Relaxed structures from a DFT study of interstitial He at the C core of the 90° Shockley partial in SiC (F-43m)

They can include metastable forms and reference structures, such as a clean host or a free molecule. Learned potentials proposed many of the starting structures, and made any amorphous part.

The defect in the dipole's cell (C288HeSi288), relaxed in r2SCAN:
577
Lattice="15.0888 -15.1411 0.0158 16.9147 15.1411 -0.0209 0 0 12.3218" pbc="T T T"
Si 17.46 -12.285 0.012
Si 13.838 -9.778 0.009
C 8.443 -7.881 0.015
C 13.824 -7.882 0.006
Si 15.609 -7.254 0.006
C 15.644 -5.364 0.005
C 20.927 -5.382 0.006
Si 22.7 -4.788 0.023
Si 6.601 -4.694 0.011
Si 17.432 -4.735 0.003
C 22.752 -2.903 0.025
C 27.848 -2.919 0.01
C 6.525 -2.803 0.006
C 17.536 -2.846 0.001
Si 2.876 -2.195 0.012
Si 14.032 -2.197 0.003
C 2.619 -0.308 0.034
C 14.291 -0.314 0.003
Si 0.815 0.322 0.007
Si 6.051 0.361 0.017
C 16.276 2.211 -0.002
C 27.273 2.156 0.007
Si 18.077 2.843 -0.006
Si 29.048 2.83 -0.006
Si 12.823 2.899 0
C 18.153 4.733 0
C 23.549 4.683 0.026
C 12.867 4.765 0.005
Si 25.352 5.331 0.002
Si 14.629 5.378 0.002
Si 19.949 5.355 0.003
C 9.34 7.242 -0.003
C 14.636 7.255 0.006
C 19.966 7.253 0.001
Si 11.104 7.852 0.02
Si 16.401 7.887 0
Si 21.756 7.889 0.006
C 11.082 9.715 0.048
C 16.364 9.774 -0.003
C 21.731 9.79 -0.004
Si 12.829 10.354 0.007
Si 18.128 10.409 -0.007
C 18.033 12.298 -0.013
Si 14.473 12.906 -0.015
Si 10.913 0.501 0.138
Si 23.545 2.757 0.061
Si 24.522 -2.329 0.175
C 25.057 -0.506 0.621
Si 8.813 0.505 1.166
C 26.594 -0.496 1.323
C 9.41 -2.732 1.448
C 13.055 -12.935 1.547
C 14.74 -10.406 1.548
C 20.032 -10.367 1.53
Si 16.507 -9.771 1.547
C 11.131 -7.886 1.546
C 16.492 -7.885 1.545
C 21.777 -7.883 1.538
Si 12.93 -7.253 1.547
Si 18.262 -7.251 1.544
C 12.966 -5.352 1.547
C 18.292 -5.369 1.544
C 7.55 -5.296 1.546
Si 20.067 -4.754 1.546
Si 9.367 -4.66 1.508
Si 14.772 -4.729 1.546
C 20.148 -2.87 1.54
C 14.877 -2.837 1.548
Si 11.337 -2.151 1.526
Si 16.694 -2.204 1.54
C 22.17 -0.383 1.489
C 16.933 -0.318 1.526
Si 18.757 0.311 1.498
Si 30.177 0.311 1.514
C 3.263 2.229 1.534
C 13.646 2.22 1.541
C 18.958 2.199 1.527
C 8.449 2.319 1.466
Si 20.793 2.805 1.531
Si 4.984 2.904 1.516
Si 10.2 2.947 1.524
Si 15.423 2.85 1.54
C 15.495 4.737 1.542
C 20.846 4.71 1.541
C 26.244 4.667 1.537
C 10.22 4.795 1.538
Si 6.698 5.402 1.508
Si 11.989 5.381 1.545
Si 17.274 5.368 1.54
C 17.291 7.259 1.541
C 22.667 7.254 1.548
Si 13.748 7.872 1.548
Si 19.071 7.891 1.54
C 19.041 9.787 1.536
Si 15.464 10.394 1.537
Si 20.821 10.432 1.535
C 15.373 12.28 1.526
Si 17.111 12.93 1.525
C 16.89 14.821 1.52
Si 14.817 -12.295 1.551
Si 11.132 -9.803 1.551
Si 23.547 -7.294 1.551
Si 7.545 -7.23 1.558
C 23.543 -5.446 1.56
Si 25.292 -4.84 1.627
C 3.826 -2.813 1.556
Si 21.923 -2.273 1.555
Si 26.967 -2.332 1.558
Si 5.611 -2.144 1.568
C 5.338 -0.257 1.613
C 11.755 -0.299 1.589
Si 3.483 0.344 1.565
Si 13.498 0.329 1.558
Si 26.271 2.727 1.55
Si 22.654 5.33 1.565
C 11.989 7.244 1.557
C 13.715 9.749 1.55
C 25.264 -2.998 1.719
C 24.383 2.108 1.654
Si 23.916 0.233 1.876
C 9.091 -0.276 2.893
Si 8.601 -2.103 3.021
C 29.28 -0.337 3.013
Si 21.337 0.269 3.018
Si 27.402 0.264 2.966
Si 7.579 2.947 3.015
C 7.58 4.801 3.042
C 15.717 -12.926 3.089
Si 17.467 -12.286 3.092
C 12.051 -10.422 3.088
C 17.397 -10.402 3.087
Si 13.835 -9.782 3.087
Si 19.151 -9.761 3.081
C 8.442 -7.882 3.095
C 13.824 -7.887 3.086
C 19.133 -7.888 3.083
Si 15.608 -7.256 3.085
Si 20.896 -7.274 3.08
Si 10.237 -7.23 3.083
C 15.646 -5.366 3.084
C 20.904 -5.417 3.085
C 10.257 -5.302 3.07
Si 22.67 -4.846 3.093
Si 12.081 -4.703 3.086
Si 17.431 -4.736 3.083
Si 6.652 -4.636 3.093
C 22.676 -3.02 3.091
C 27.85 -2.904 3.105
C 12.164 -2.805 3.096
C 17.534 -2.848 3.08
C 6.647 -2.668 3.091
Si 2.868 -2.198 3.089
Si 14.022 -2.191 3.09
Si 19.324 -2.224 3.077
C 2.626 -0.307 3.088
C 14.293 -0.308 3.111
C 19.543 -0.335 3.056
Si 0.825 0.323 3.071
Si 10.863 0.347 3.091
Si 16.1 0.324 3.085
C 11.014 2.237 3.06
C 16.283 2.212 3.077
C 21.656 2.157 3.094
C 27.244 2.163 3.063
C 5.823 2.352 3.068
Si 18.083 2.841 3.071
Si 29.034 2.819 3.06
Si 12.789 2.855 3.076
C 12.846 4.735 3.083
C 18.158 4.735 3.077
C 23.545 4.684 3.126
Si 25.352 5.33 3.084
Si 9.343 5.399 3.074
Si 14.618 5.363 3.082
Si 19.955 5.359 3.08
C 14.629 7.244 3.085
C 9.339 7.252 3.083
C 19.977 7.265 3.079
Si 11.108 7.847 3.103
Si 16.396 7.882 3.081
Si 21.771 7.908 3.083
C 11.092 9.699 3.132
C 16.361 9.77 3.077
C 21.762 9.831 3.075
Si 12.828 10.357 3.096
Si 18.125 10.406 3.074
C 18.027 12.295 3.065
Si 14.466 12.916 3.058
Si 6.015 0.501 3.216
Si 23.532 2.759 3.182
Si 24.356 -2.347 3.271
C 23.841 -0.512 3.738
Si 8.107 0.511 4.251
C 22.299 -0.502 4.405
C 26.733 -0.38 4.55
C 8.439 2.321 4.55
C 13.041 -12.938 4.621
Si 14.811 -12.301 4.627
C 14.736 -10.409 4.628
C 20.031 -10.364 4.63
Si 11.15 -9.78 4.628
Si 16.505 -9.774 4.627
C 11.14 -7.872 4.622
C 16.489 -7.888 4.626
C 21.779 -7.88 4.621
Si 18.259 -7.255 4.623
Si 23.548 -7.284 4.638
Si 7.543 -7.23 4.635
Si 12.936 -7.248 4.624
C 12.972 -5.352 4.622
C 18.287 -5.376 4.624
C 23.545 -5.429 4.646
C 7.549 -5.299 4.632
Si 20.06 -4.767 4.623
Si 9.364 -4.662 4.622
Si 14.775 -4.73 4.624
C 20.134 -2.893 4.621
C 3.808 -2.831 4.623
C 14.884 -2.841 4.623
C 9.402 -2.734 4.619
Si 21.905 -2.329 4.613
Si 26.961 -2.272 4.634
Si 16.696 -2.205 4.62
Si 5.576 -2.145 4.628
C 16.934 -0.319 4.62
Si 3.421 0.335 4.646
Si 13.434 0.34 4.647
Si 18.735 0.315 4.6
Si 30.156 0.309 4.571
C 3.256 2.229 4.622
C 13.635 2.222 4.62
C 18.944 2.205 4.614
Si 15.421 2.847 4.617
Si 20.769 2.821 4.616
Si 26.339 2.809 4.633
Si 4.98 2.909 4.62
Si 10.194 2.901 4.598
C 15.492 4.734 4.621
C 20.838 4.722 4.624
C 26.279 4.714 4.619
C 10.216 4.767 4.609
Si 22.645 5.347 4.644
Si 6.7 5.4 4.594
Si 11.984 5.37 4.626
Si 17.274 5.365 4.618
C 11.987 7.236 4.639
C 17.29 7.255 4.62
C 22.663 7.263 4.627
Si 13.748 7.866 4.627
Si 19.07 7.886 4.619
C 13.718 9.74 4.628
C 19.038 9.78 4.613
Si 15.463 10.395 4.616
Si 20.815 10.422 4.613
C 15.371 12.285 4.603
Si 17.112 12.931 4.602
C 16.892 14.824 4.585
Si 25.301 -4.825 4.686
C 25.278 -2.973 4.744
Si 11.294 -2.153 4.651
C 5.165 -0.283 4.682
C 11.573 -0.269 4.694
C 24.555 2.146 4.737
Si 24.987 0.263 4.96
C 7.826 -0.284 5.961
Si 21.497 0.26 6.041
Si 8.32 -2.137 6.093
C 19.623 -0.338 6.099
C 29.365 -0.339 6.128
Si 27.571 0.263 6.081
C 21.68 2.159 6.131
C 5.875 2.256 6.144
Si 7.588 2.934 6.102
C 7.579 4.79 6.128
Si 9.345 5.387 6.148
C 18.032 12.298 6.146
Si 14.473 12.906 6.144
C 15.712 -12.927 6.169
Si 17.461 -12.285 6.172
C 12.056 -10.413 6.17
C 17.396 -10.397 6.168
Si 13.839 -9.777 6.17
Si 19.149 -9.743 6.163
C 8.443 -7.878 6.176
C 13.824 -7.882 6.167
C 19.138 -7.87 6.163
Si 15.609 -7.254 6.167
Si 20.907 -7.255 6.162
Si 10.241 -7.238 6.163
C 15.644 -5.364 6.166
C 20.928 -5.381 6.167
C 10.272 -5.326 6.15
Si 22.701 -4.787 6.184
Si 6.601 -4.694 6.171
Si 12.09 -4.714 6.162
Si 17.431 -4.735 6.164
C 22.753 -2.9 6.186
C 27.848 -2.92 6.168
C 6.525 -2.803 6.167
C 12.194 -2.823 6.161
C 17.535 -2.845 6.161
Si 2.876 -2.195 6.172
Si 14.032 -2.197 6.163
Si 19.332 -2.222 6.152
C 2.618 -0.308 6.193
C 14.291 -0.314 6.164
Si 0.815 0.322 6.164
Si 16.089 0.323 6.151
Si 6.051 0.361 6.178
C 16.275 2.211 6.158
C 27.272 2.16 6.159
C 11.071 2.346 6.153
Si 18.077 2.843 6.154
Si 23.531 2.77 6.214
Si 29.048 2.83 6.152
Si 12.823 2.899 6.161
C 18.152 4.733 6.161
C 23.545 4.693 6.182
C 12.867 4.764 6.167
Si 25.35 5.336 6.161
Si 14.629 5.377 6.163
Si 19.949 5.355 6.164
C 9.341 7.242 6.158
C 14.637 7.255 6.167
C 19.967 7.254 6.162
Si 11.104 7.852 6.181
Si 16.401 7.887 6.16
Si 21.755 7.889 6.166
C 11.082 9.715 6.21
C 16.364 9.774 6.157
C 21.731 9.791 6.157
Si 12.829 10.354 6.167
Si 18.129 10.409 6.154
Si 24.524 -2.32 6.337
Si 10.913 0.501 6.299
C 25.057 -0.492 6.781
Si 8.813 0.505 7.327
C 26.614 -0.497 7.48
C 9.41 -2.731 7.609
C 22.141 -0.391 7.643
C 8.449 2.319 7.627
C 13.059 -12.934 7.705
Si 14.819 -12.294 7.71
C 14.741 -10.405 7.709
C 20.032 -10.367 7.691
Si 11.135 -9.8 7.711
Si 16.508 -9.771 7.708
C 11.131 -7.884 7.707
C 16.492 -7.885 7.706
C 21.777 -7.882 7.699
Si 12.931 -7.252 7.708
Si 18.262 -7.252 7.705
Si 23.547 -7.293 7.711
Si 7.545 -7.229 7.719
C 12.966 -5.351 7.708
C 18.291 -5.37 7.704
C 23.543 -5.445 7.721
C 7.55 -5.296 7.708
Si 20.065 -4.756 7.706
Si 9.367 -4.66 7.669
Si 14.772 -4.729 7.707
C 20.143 -2.872 7.7
C 3.826 -2.813 7.716
C 14.877 -2.836 7.708
Si 21.916 -2.28 7.714
Si 26.969 -2.33 7.716
Si 11.337 -2.151 7.687
Si 16.693 -2.205 7.7
Si 5.611 -2.144 7.729
C 16.931 -0.318 7.687
Si 3.483 0.343 7.725
Si 13.498 0.328 7.72
Si 18.754 0.311 7.658
Si 30.184 0.313 7.67
C 3.262 2.229 7.694
C 13.646 2.22 7.702
C 18.956 2.199 7.688
Si 26.277 2.74 7.698
Si 15.424 2.85 7.701
Si 20.789 2.804 7.691
Si 4.984 2.904 7.677
Si 10.2 2.947 7.686
C 15.495 4.737 7.703
C 20.845 4.71 7.702
C 26.246 4.673 7.697
C 10.22 4.795 7.699
Si 22.653 5.331 7.726
Si 6.698 5.402 7.668
Si 11.989 5.381 7.706
Si 17.274 5.368 7.701
C 11.989 7.244 7.718
C 17.291 7.259 7.702
C 22.667 7.255 7.709
Si 13.748 7.873 7.708
Si 19.071 7.891 7.701
C 13.715 9.749 7.71
C 19.041 9.787 7.697
Si 15.464 10.394 7.698
Si 20.821 10.431 7.696
C 15.374 12.279 7.685
Si 17.112 12.93 7.685
C 16.894 14.821 7.679
Si 25.292 -4.836 7.788
C 5.338 -0.257 7.774
C 11.755 -0.299 7.75
C 24.348 2.128 7.789
C 25.264 -2.991 7.881
Si 23.863 0.233 8.007
C 9.091 -0.276 9.054
Si 27.466 0.253 9.136
He 25.491 0.862 9.141
C 15.718 -12.926 9.25
C 12.057 -10.415 9.248
C 17.397 -10.402 9.248
Si 13.838 -9.778 9.248
Si 19.151 -9.761 9.242
C 13.826 -7.884 9.247
C 19.132 -7.889 9.244
Si 15.609 -7.255 9.246
Si 20.896 -7.275 9.241
Si 10.237 -7.23 9.244
C 15.645 -5.366 9.245
C 20.903 -5.418 9.246
C 10.257 -5.301 9.231
Si 12.081 -4.703 9.248
Si 17.431 -4.736 9.244
C 17.532 -2.849 9.241
Si 2.869 -2.198 9.25
Si 19.321 -2.226 9.239
Si 8.601 -2.103 9.182
C 2.626 -0.307 9.248
C 19.536 -0.337 9.217
C 29.306 -0.342 9.179
Si 0.827 0.323 9.232
Si 16.101 0.323 9.247
Si 21.326 0.265 9.184
C 11.014 2.237 9.221
C 16.283 2.211 9.239
C 27.272 2.17 9.218
C 5.823 2.352 9.229
Si 18.084 2.84 9.234
Si 29.045 2.828 9.219
Si 7.579 2.947 9.175
Si 12.789 2.855 9.237
C 12.846 4.735 9.244
C 18.158 4.735 9.239
C 7.58 4.802 9.203
Si 25.352 5.328 9.247
Si 9.343 5.4 9.235
Si 14.618 5.363 9.243
Si 19.956 5.358 9.242
C 14.629 7.244 9.246
C 9.339 7.253 9.244
C 19.977 7.264 9.24
Si 16.397 7.882 9.242
Si 21.771 7.906 9.245
C 16.361 9.769 9.238
C 21.763 9.83 9.236
Si 18.125 10.406 9.235
C 18.028 12.295 9.226
Si 14.474 12.91 9.22
Si 17.467 -12.286 9.253
C 8.442 -7.883 9.256
Si 22.669 -4.847 9.253
Si 6.652 -4.636 9.254
C 22.671 -3.021 9.251
C 27.853 -2.902 9.265
C 12.164 -2.805 9.257
C 6.646 -2.669 9.252
Si 14.023 -2.191 9.251
C 14.294 -0.308 9.272
Si 10.863 0.347 9.252
C 21.65 2.154 9.255
Si 23.521 2.759 9.337
C 23.545 4.684 9.288
Si 11.108 7.848 9.264
C 11.092 9.701 9.292
Si 12.829 10.359 9.256
Si 24.349 -2.341 9.433
Si 6.015 0.501 9.376
C 23.809 -0.508 9.908
Si 8.107 0.511 10.412
C 22.287 -0.51 10.57
C 26.743 -0.382 10.717
Si 30.166 0.31 10.739
C 8.438 2.321 10.71
C 16.897 14.824 10.748
C 13.045 -12.938 10.784
Si 14.813 -12.3 10.79
C 14.737 -10.409 10.789
C 20.031 -10.364 10.791
Si 11.152 -9.779 10.789
Si 16.506 -9.774 10.788
C 11.141 -7.872 10.783
C 16.489 -7.888 10.787
C 21.779 -7.88 10.782
Si 18.259 -7.256 10.784
Si 23.548 -7.283 10.799
Si 7.544 -7.231 10.797
Si 12.936 -7.247 10.786
C 12.972 -5.351 10.783
C 18.286 -5.377 10.785
C 23.545 -5.428 10.806
C 7.549 -5.3 10.793
Si 20.059 -4.77 10.784
Si 25.301 -4.824 10.845
Si 9.364 -4.663 10.784
Si 14.775 -4.73 10.785
C 20.13 -2.897 10.783
C 3.808 -2.831 10.785
C 14.884 -2.841 10.785
C 9.402 -2.734 10.78
Si 21.899 -2.334 10.774
Si 26.963 -2.272 10.797
Si 11.294 -2.153 10.812
Si 16.696 -2.205 10.782
Si 5.576 -2.145 10.789
C 5.164 -0.283 10.843
C 16.935 -0.319 10.782
Si 3.42 0.335 10.808
Si 13.434 0.34 10.808
Si 18.736 0.314 10.765
C 3.255 2.229 10.783
C 13.635 2.222 10.782
C 18.945 2.204 10.778
Si 15.421 2.846 10.778
Si 20.772 2.818 10.781
Si 26.35 2.807 10.798
Si 4.98 2.909 10.781
Si 10.194 2.902 10.759
C 15.492 4.734 10.782
C 20.839 4.72 10.787
C 26.282 4.711 10.781
C 10.216 4.767 10.77
Si 22.647 5.342 10.808
Si 6.699 5.4 10.755
Si 11.984 5.37 10.787
Si 17.274 5.365 10.78
C 11.987 7.236 10.8
C 17.289 7.255 10.781
C 22.664 7.26 10.79
Si 13.748 7.867 10.788
Si 19.07 7.886 10.78
C 13.718 9.741 10.79
C 19.037 9.78 10.775
Si 15.464 10.394 10.778
Si 20.815 10.422 10.775
C 15.374 12.284 10.766
Si 17.114 12.931 10.765
C 25.278 -2.97 10.902
C 11.574 -0.269 10.855
C 24.561 2.138 10.903
Si 24.977 0.243 11.147
C 7.826 -0.284 12.122
Si 21.506 0.257 12.21
Si 27.572 0.26 12.248
C 15.712 -12.927 12.333
C 12.056 -10.414 12.331
C 17.396 -10.398 12.329
Si 19.149 -9.743 12.324
C 19.138 -7.87 12.325
Si 20.907 -7.255 12.323
Si 10.241 -7.239 12.325
C 10.272 -5.327 12.311
Si 12.09 -4.715 12.323
C 12.194 -2.823 12.322
Si 19.334 -2.222 12.315
Si 8.319 -2.137 12.254
C 19.628 -0.339 12.264
C 29.367 -0.34 12.29
Si 16.09 0.323 12.313
C 21.688 2.156 12.296
C 5.875 2.256 12.305
C 11.071 2.346 12.314
Si 7.588 2.934 12.263
C 7.579 4.79 12.289
Si 9.345 5.387 12.309
